Calculated properties

the aqueous cleavage of the P-O bond of PO(OH)2-OPO(OH)2 (a cluster model of phosphosilicate glass) by HF with H3O⁺, 3 further explicit waters, etchant at 1 mol/L, its parts already together, associative path
functional: ωB97M-V/SMD//B3LYP-D4
remark: this method missed its lab check
electronic energy of INT1 (adduct) relative to the isolated reactants: -28.1 kJ mol⁻¹

diamond(111), with one H on each top C atom, after adsorbing 2.3 O per nm², removal of one surface atom as C(g), 0.88 nm² cell
functional: HSE06//r2SCAN+rVV10
remark: not checked against measurements; an upper bound
ΔE_removal at the most favorable site found, with any ligands drawn from the surface: 12.67 eV

diamond-cubic Ge in Fd-3m, interstitial vanadium (V, which isn't a vacancy), in its lowest form at each charge
functional: DFT-HSE06
remark: a doubtful electronic state
double donor level (+2/+1) above Ev: 0.33 eV
pressure coefficient of ε(+2/+1) − EV: -13 meV/GPa
pressure coefficient of EC − ε(+2/+1): 63 meV/GPa

the reaction COOH* → CO2* + H* on Al-terminated Ni2Al3(10-11)
functional: harmonic transition-state theory on rev-vdW-DF2
remark: this method missed its lab check on barriers
log10(k1/s⁻¹), forward step, T = 200 °C: 4.4
log10(k1/s⁻¹), forward step, T = 300 °C: 5.8
log10(k1/s⁻¹), forward step, T = 400 °C: 6.8
log10 of the reverse rate constant in s⁻¹ at 300 °C, per site at unit coverages: -2.3

the first transition state in the aqueous oxidation of the Si-Ge bond of Si(GeH3)(OH)2-GeH3 (a cluster model of SiGe) by HO2⁻, 6 further explicit waters, etchant at 1 mol/L, multistep oxidation; at this point: Si-O forms
functional: ωB97M-V/SMD//B3LYP-D4
Si–Ge(leaving group) Wiberg bond index: 0.89
net atomic charge of the silicon centre from intrinsic atomic orbitals: 1.16 e
net atomic charge of the leaving Ge from IAO population analysis: 0.16 e
forming-bond Si–O Wiberg index: 0.22

GaN(10-10) (bare), band of the Ga-Cl stretch of Cl bonded to Ga (one mode per cell) at the reacting site after the step MoO2Cl2 → MoO2Cl* + Cl*, 1.0 nm² cell
functional: r2SCAN+rVV10
remark: not checked against measurements; the product may have lower forms
infrared intensity I⊥ (per cell, field perpendicular to the surface plane): 9.7 km/mol

amorphous In-Ga-Zn oxide (In:Ga:Zn = 2:1:3), In atom (bonded to 5 O; 2.72 Å from the defect) at an O vacancy holding two H (charge +2; as one H on metal and a hydroxyl; the missing O was bonded to 1 Ga and 3 Zn; nearest metals Zn at 1.9 Å, Zn at 2.0 Å, Zn at 2.3 Å, Ga at 3.1 Å and Zn at 3.4 Å)
functional: DFT-r2SCAN
remark: such values missed their lab check, which had only other elements; a learned potential made the glass
¹¹⁵In C_Q: 236 MHz
EFG asymmetry parameter η: 0.67

monoclinic gallium oxide, Co atom occupying a Ga lattice site, charge 0, on the Ga site with 6 O at 1.94 to 2.07 Å
functional: DFT-r2SCAN
remark: the ground state's spin is unsure
mean Bader charge per atom for 4 O atoms lying 1.9 Å from the defect center: -1.20 e
mean Bader charge per atom for 2 O atoms lying 2.0 Å from the defect center: -1.22 e
mean Bader charge per atom for 4 Ga atoms lying 3.0 Å from the defect center: 1.99 e
mean Bader charge per atom for 5 Ga atoms lying 3.3 Å from the defect center: 1.90 e
mean Bader charge per atom for 2 Ga atoms lying 3.4 Å from the defect center: 1.91 e
QTAIM charge of a single O atom 3.5 Å away from the defect centre: -1.29 e

ZrSSe-on-PtSe2 bilayer with the ZrSSe layer ordered S-Zr-Se upward, in the intermediate stacking midway between AbC AcB and AbC BaC, sites lettered from the bottom, anions in capitals, strained to a common lattice
functional: rev-vdW-DF2
remark: not checked against measurements; sensitive to the choice of valence shells
relative energy ΔE (reference: AbC AcB stacking): 5.10 meV per unit cell
distance from the top atomic plane of the lower layer to the bottom atomic plane of the upper layer: 3.097 Å

Ti3SiC2 in P63/mmc, Zn on Si's site
functional: RPBE on r2SCAN geometries
remark: not checked against measurements
Zn impurity formation energy, referenced to bulk Zn and bulk Si: 0.67 eV

wurtzite AlN co-doped with In (16.7% of cation sites) and Gd (16.7% of cation sites), stress-free, one quasi-random Al32In8Gd8N48 cell, uniform polarization reversal through the layered hexagonal structure
functional: HSE06 on r2SCAN+rVV10 geometries
remark: 4f levels left out
computed bandgap energy (at the transition state): 2.63 eV

AlN(0001) slab with three F adatoms per four first-layer Al atoms, In atom (in C2H6In; bonded to 2 C, and to 2 F of the surface) of reacted InMe3 (split into C2H6In (on Al and F) and CH3 (on Al)), coverage 1.00 per nm²
functional: HSE06 ΔSCF on r2SCAN+rVV10 geometries
remark: its lab check passed, but had no case like this; the slab has an unscreened polarization field; the slab's own field lowers the top's lines by roughly 0.55 eV against the substrate's; its calibration, in a metal, may not carry over; other products may be lower
In 3d5/2 binding energy (referenced to the vacuum level of the adsorbate-free surface, calibrated to one measured line): 451.89 eV

magnesium aluminate spinel in Fd-3m, Re atom occupying an Al lattice site
functional: G0W0 from r2SCAN + r2SCAN relaxation energies
remark: spin-orbit coupling matters here, and is left out; less sure for a partly filled d or f shell; the host's gap may be too narrow; not converged with the cell's size; not checked against measurements
double acceptor level (-1/-2) above Ev: 7.75 eV

4H-silicon carbide in P63mc, vanadium atom occupying a Si lattice site neighboring interstitial H, 4H polytype, charge -1, spin 1/2, on the hexagonal site of Si, about Cs symmetry
functional: r2SCAN on HSE06 geometries
N↑ − N↓ summed over all C atoms: -0.04 electrons
N↑ − N↓ summed over all H atoms: 0.03 electrons
N↑ − N↓ summed over all Si atoms: 0.08 electrons
N↑ − N↓ summed over all V atoms: 0.94 electrons

first transition state in the aqueous cleavage of the Si-Si bond of SiF3-SiH2CH3 (a cluster model of carbon-doped silicon) by water, 3 further explicit waters, in pure water, associative path; at this point: Si-O forms
functional: B3LYP-D4/C-PCM
interatomic distance r(Si-Si) for the bond to the departing group: 2.335 Å
magnitude of the imaginary frequency ν‡: 123 cm⁻¹
Si-O distance (forming bond): 2.244 Å
attack angle relative to the bond to the leaving group: 81 deg

bixbyite yttrium oxide, Al atom occupying an Y lattice site neighboring an O vacancy, charge +2, C1 symmetry, atom: the defect's Al, with 4 O as neighbours
functional: DFT-r2SCAN
remark: the structure may be metastable in r2SCAN
maximum eigenvalue of the atom's 3×3 on-site Hessian block (all other atoms frozen): 24.9 eV/Å²
middle eigenvalue of the on-site force-constant matrix with all other atoms held fixed: 22.1 eV/Å²
minimum principal value of the onsite force-constant tensor Φii (all other atoms clamped): 14.5 eV/Å²

Si3H8(ads) → SiH3SiHSiH3(ads) + H(ads) over Cl-precovered (7.2 per nm²) Ru/Si-terminated RuSi(110) of the CsCl type, 0.97 nm² cell
functional: rev-vdW-DF2
remark: this method missed its lab check on clean surfaces' barriers; the barrier may be too high, as the path starts above the reactants' lowest state; the surface itself rearranges; any barrier to entering the layer is left out
TS energy vs. gas-phase reactant: -1.24 eV

hydroxylated monoclinic HfO2(001), with 7.6 bridging OH per nm², reaction O-H* + O-Ta(NtBu)(NEt2)2* → (O)2Ta(NtBu)(NEt2)* + HNEt2 (later ligand exchange; following O-H* + Ta(NtBu)(NEt2)3 → O-Ta(NtBu)(NEt2)2* + HNEt2; the grafted Ta is bonded to two O and one OH of the surface), 1.06 nm² cell
functional: transition-state theory on RPBE//r2SCAN+rVV10
remark: r2SCAN+rVV10 missed its lab check on barriers
log₁₀[k(100 °C)/s⁻¹] for the barrier-crossing step: 6.8
log₁₀[k(200 °C)/s⁻¹] for the barrier-crossing step: 8.1
log₁₀[k(300 °C)/s⁻¹] for the barrier-crossing step: 8.9
log₁₀[k(400 °C)/s⁻¹] for the barrier-crossing step: 9.5

cobalt disilicide (CoSi2) in Fm-3m, migration of the O interstitial, at the highest saddle for diffusion in three dimensions, O next to 2 Si and 1 Co, host Co displaced off the lattice sites
functional: DFT-r2SCAN
ħω_min of the three O normal modes (frozen host): 32 meV
energy quantum of the second-highest of the three localised oxygen vibrations with the host held fixed: 75 meV
highest vibrational mode energy ħω of O (host atoms fixed): 78 meV

bare Ta(110) surface, ordered monolayer of the carboxylic acid C3H6O2 (R-COOH → RCOO* + ½ H2, R = ethyl), 4.35 molecules per nm², 1 per cell
functional: optB88-vdW on rev-vdW-DF2 geometries
remark: not checked against measurements; a carboxylate has bent over, and binds through its carbon too
reaction energy per molecule relative to the uncoated surface and gas-phase molecules (negative = favorable): -3.47 eV

SiH3Cl* → SiH3* + Cl* on Si-terminated NbSi2(10-12) with 13.7 Si/nm² preadsorbed, 1.53 nm² cell
functional: harmonic transition-state theory on optB88-vdW//rev-vdW-DF2
remark: the same calculation in rev-vdW-DF2 missed its lab check on clean surfaces' barriers; the layer has a lower arrangement that the search missed
log10(k1/s⁻¹), forward step, T = 200 °C: 5.6
log10(k1/s⁻¹), forward step, T = 300 °C: 6.7
log10(k1/s⁻¹), forward step, T = 400 °C: 7.5
base-10 logarithm of the reactive sticking coefficient at 300 °C: -4.4

non-crystalline In–Ga–Zn oxide with [In]:[Ga]:[Zn] = 5:1:3, Ga atom (bonded to 5 O; 3.63 Å from the defect) at interstitial H (charge +1; as a hydroxyl; nearest metals Zn at 2.3 Å, Zn at 2.4 Å, Zn at 2.6 Å, In at 2.8 Å and Zn at 3.0 Å)
functional: DFT-r2SCAN
remark: such values missed their lab check; a learned potential made the glass
⁷¹Ga C_Q: 12.4 MHz
EFG asymmetry parameter η: 0.51

β-Si3N4(0001) with 6.0 OH and 6.0 NH per nm², band of the antisymmetric Si-N stretch of NH bonded to two Si (mixed with the Si-O stretch of OH bonded to Si; bend of OH bonded to Si; 11 modes per cell), 1.5 nm² cell
functional: DFT-PBEsol
average bond length for the stretching mode: 1.730 Å

non-crystalline In–Ga–Zn oxide with [In]:[Ga]:[Zn] = 5:1:6, O atom (bonded to 1 In, 1 Ga and 2 Zn at 1.86 to 2.24 Å), defect-free, quenched sample 5
functional: r2SCAN with semicore states
remark: such values missed their lab check; a learned potential made the glass
¹⁷O quadrupole coupling constant (C_Q): -3.90 MHz